At the r2SCAN+rVV10 level, Cs2HfF6 [P-3m1] shows a static dielectric constant of 6.7.
At the r2SCAN+D4 level, ScSF [Pmmn] shows a static dielectric constant of 12.5.
At the r²SCAN level, hexagonal NaLiO [P63/mmc] shows a static dielectric constant of 10.6.
According to r²SCAN, Na2Ga2S3 [C2/m] has a static dielectric constant of 10.1.
According to r2SCAN+rVV10, trigonal LuCuTe2 [P3m1] has a static dielectric constant of 16.7.
At the r²SCAN level, perovskite terbium scandate shows a static dielectric constant of 24.6. In the lab, TbScO3 (amorphous) shows a static permittivity of 26 (thin film on Si, EOT plots).
According to r²SCAN, tetragonal NaLi5Sb2 [P4/mmm] has a static dielectric constant of 25.4.
At the r²SCAN level, rhombohedral lead hafnate [R3c] shows a static dielectric constant of 65.0. When PbHfO3 (perovskite) is measured, the static permittivity is 100.
According to r²SCAN, orthorhombic MgVO(PO4)F2 [Aea2] has a static dielectric constant of 8.9.
According to r²SCAN, orthorhombic NaIOF2 [Cmc21] has a static dielectric constant of 8.6.
At the r2SCAN+rVV10 level, rhombohedral CdZnTe2 [R3m] shows a static dielectric constant of 10.6.
At the r2SCAN+rVV10 level, SbAsO4 [P21/m] shows a static dielectric constant of 16.5.
According to r²SCAN, orthorhombic KSmHf2O6 [Pmn21] has a static dielectric constant of 23.1.
At the r²SCAN level, monoclinic KMg4(BO3)3 [P2/c] shows a static dielectric constant of 5.4.
At the HSE06 level, sulvanite copper niobium selenide shows a static dielectric constant of 6.2.
According to r²SCAN, rhombohedral barium tellurite [R3m] has a static dielectric constant of 19.1. In experiments on BaTeO3 (phase not stated), the static permittivity is 10 (ceramic, microwave frequency).